First-principles data

| formula | space group | system | functional | remark | result |
|---|---|---|---|---|---|
| indium gallium zinc oxide (InGaZnO4) | P2/m, monoclinic | defect pair of an In monovacancy and H in an interstitial position (V_In–H_i), ordered mixed crystal | HSE06 hybrid DFT | - | binding energy (> 0 is attractive) for V_In^2- + H_i^1+ ⇌ (V_In-H_i)^1- 2.22 eV; binding energy (> 0 is attractive) for V_In^3- + H_i^1+ ⇌ (V_In-H_i)^2- 2.42 eV |
| Ca2MnIr3 | R-3m | (01-12) surface, ending in MnIr over Ca | r2SCAN meta-GGA | - | vacuum work function 4.0 eV |
| MgCd2Se2S | Cmc21 | Cr on Mg's site, in the growth that favours it most | r²SCAN+rVV10 with HSE06 band edges | - | formation energy at the VBM for charge state +2 -0.74 eV; formation energy at the VBM for charge state +1 -0.45 eV; formation energy at the VBM for charge state 0 0.75 eV; formation energy at the VBM for charge state -1 3.16 eV |
| Ca3AsN | Pm-3m, cubic | (210) face, terminated by a half layer of CaAs over Ca2N, from the bulk band edges | r2SCAN meta-GGA | - | EA 1.7 eV |
| Mg3Au intermetallic | P63/mmc, hexagonal | (10-11) face, terminated by Mg over 2 Mg | r2SCAN meta-GGA | - | outward relaxation of surface Mg atoms relative to the slab center -0.28 Å |
| Ag0.5Cu1.5CdSiS4 | Pmn21, orthorhombic | statistically disordered mixed crystal | HSE06 hybrid DFT | - | calculated fundamental gap including spin–orbit effects 2.25 eV; calculated bandgap bowing coefficient b 0.22 eV |
| 2H-SiC | P63mc, hexagonal | P at the Si position (PSi), at the defect's most favorable μ limit | r²SCAN with HSE06 band edges | further charges may be stable | formation energy at the VBM for charge state +1 -1.27 eV; formation energy at the VBM for charge state 0 1.85 eV |
| δ′-SrSiO3 | P21/c, monoclinic | Cl at the O position (ClO), 4e site (0.4, 0.63, 0.55) | DD-RSH-CAM | - | charge-state transition level (1-/1+) referenced to the VBM 6.97 eV; charge-state transition level (1-/1+) under the CBM 1.79 eV |
| m-HfO2 | - | defect pair of Ba at the Hf position and Ti at the Hf position (BaHf–TiHf) | HSE06 hybrid DFT | - | metastable charge-state transition level (2-/1-) referenced to the VBM 1.56 eV; metastable charge-state transition level (2-/1-) under the CBM 4.13 eV |
| InS | R3m | - | r²SCAN+rVV10 with HSE06 band edges | - | p-type doping limit above the VBM 0.03 eV; E_C − E_F at the n-type dopability limit -0.63 eV |
| SmNiO3 | Pnma | (121) surface, ending in O over 4 O and 2 Sm | r2SCAN meta-GGA | - | scalar surface stress ½ Tr f (positive if tensile) 0.3 N/m |
| Zn2GeSiN4 | I-4 | self-trapped hole | r2SCAN meta-GGA | no self-trapped carrier was found | stabilisation energy of the self-trapped state 0.00 eV |